Simulation summary

Crystal	System	Theory	Remark	Result
hydroxylated α-cristobalite SiO2(101) (single silanols, 4.9 OH/nm²)	reaction O-H* + AlMe2(OiPr) → O-AlMe2* + iPrOH (first ligand exchange), 1.63 nm² supercell	HSE06-D3(BJ)//r2SCAN+rVV10	-	computed thin-slab E_g including surface states prior to reaction 7.75 eV; highest occupied orbital energy E_HOMO of the unreacted slab (vacuum level at zero) -9.19 eV; slab LUMO energy relative to vacuum before the reaction step -1.44 eV; computed thin-slab E_g at the TS including surface states 6.12 eV; computed thin-slab E_g including surface states after reaction and desorption of any gaseous byproduct 5.65 eV; vacuum-aligned highest occupied eigenvalue of the slab in the final state without any gas-phase product -7.13 eV
Si(001) 2x1 (rest of the surface covered with H)	reaction AlCl3(g) → AlCl2* + Cl* (dissociative adsorption) at the two atoms of one dimer (bare Si and bare Si), 2.36 nm² supercell	HSE06-D3(BJ)//r2SCAN+rVV10	its k-points omit Γ, so the gap may be too wide	computed thin-slab E_g including surface states prior to reaction 1.55 eV; highest occupied orbital energy E_HOMO of the unreacted slab (vacuum level at zero) -5.34 eV; slab LUMO energy relative to vacuum before the reaction step -3.79 eV; computed E_LUMO − E_HOMO of the thin slab with the products on the surface (surface states counted) 2.40 eV
(0001) surface of β-Si3N4 terminated by NH2 (6.0 nm⁻²) and NH (6.0 nm⁻²)	etch step (*N)2Si(OH)2 + H2O(g) → (*N)Si(OH)3 + *NH (H2O breaking the Si-N back bond, with a neighbouring group of the surface as the proton's relay; once the site has reacted with 1 H2O; the site also has a dative bond to *NH2), 1.50 nm² surface cell	HSE06-D3(BJ)//r2SCAN+rVV10	-	computed E_g of the thin slab before reaction, surface states included 4.31 eV; slab valence band maximum (VBM) including surface states, relative to vacuum, before reaction -5.00 eV; lowest unoccupied level of the slab relative to the vacuum level before reaction -0.69 eV